Computed values

Task: estimate the HSE06 result for the (101̄0) face of TaAs (tantalum arsenide) (space group P6₃/mmc) (17.3 Å thick film).
Answer: theoretical band gap 0.00 eV

Task: estimate the r2SCAN result for Ce substituting for Sr in scheelite-type SrMoO4 (space group I41/a) (1 in 4).
Answer: substitution energy -0.02 eV

Task: estimate the PBEsol result for the (0001) surface of CrRh3 (space group P63/mmc) (4.2 Å film) (remark: doubtful).
Answer: net moment 0.36 μB/atom

Task: estimate the sX-LDA result for HfBa₂S₂Se₂ (space group I4/mmm) (remark: doubtful).
Answer: hole mass (harmonic mean over directions) 0.787 m_e

Q: What does r2SCAN give for the (001) surface of Fe2GeO5 (space group Cmcm) (9.4 Å film)?
A: The mean distance to the nearest neighbour is 1.857 Å, the distance between the film's outermost nuclei is 7.716 Å and the shortest distance between two atoms is 1.738 Å.

Q: What does r2SCAN give for GaFe₁₂Ge₃ (space group Imm2) (remark: doubtful: it includes the strain energy of another functional's geometry)?
A: The energy of mixing from Fe3Ge and Fe3Ga in the P63/mmc structure is -2.149 meV/atom.

Task: estimate the HSEsol result for the (100) surface of Cs4TeHI (space group I4mm) (5.6 Å film).
Answer: ionization energy 3.27 eV

Q: What does r2SCAN give for the In₃ZrHf₂ (010) surface (space group Cmmm) (19.7 Å thick film)?
A: The mean distance to the nearest neighbour is 3.095 Å, the distance between the film's outermost nuclei is 17.86 Å and the shortest distance between two atoms is 3.062 Å.

Task: estimate the LDA result for the (11-20) surface of Ru7Co (space group P-6m2) (5.4 Å film) (remark: doubtful: it includes the strain energy of another functional's geometry).
Answer: surface energy 4.02 J/m2

Task: estimate the PET-OMat-S (machine-learned potential) result for Al₅Mn (space group P6₃22).
Answer: shear modulus (Hill average) 64.25 GPa, Young's modulus (Hill average) 158.3 GPa, elastic constant C11 179.5 GPa, elastic constant C12 52.96 GPa, elastic constant C13 57.37 GPa and elastic constant C33 192.8 GPa

Task: estimate the r2SCAN+D3(BJ)-ATM result for Cd2HgZn3S6 (space group P3m1).
Answer: theoretical widest gap near the Fermi level 1.306 eV and theoretical gap between filled and empty levels 1.306 eV

Q: What does PBEsol+DMFT give for the (11-20) surface of Co3NiAl3 (space group R3m) (4.0 Å film)?
A: The largest lasting moment of a d shell in the paramagnet is 1.300 μB, the largest instantaneous moment of a d shell is 1.724 μB and the mass enhancement of the quasiparticles is 3.415.

Q: What does rev-vdW-DF2 give for Lu₆TeO₁₂ (space group R3̄)?
A: The mean electron mass is 0.67 m_e.

Q: What does PBEsol give for the (010) surface of Mn2Pt6Ni (space group Fmmm) (11.3 Å film) (remark: not the ground state)?
A: The net moment is 0.93 μB/atom.

Task: estimate the r2SCAN result for the Sn₂Al₂GaRhSc₃ (010) surface (space group Amm2) (17.9 Å thick film).
Answer: mean distance to the nearest neighbour 2.680 Å, distance between the film's outermost nuclei 16.44 Å and shortest distance between two atoms 2.522 Å

Task: estimate the r2SCAN result for the BaSI (010) surface (space group C2/m) (12.7 Å thick film).
Answer: ionization energy 4.62 eV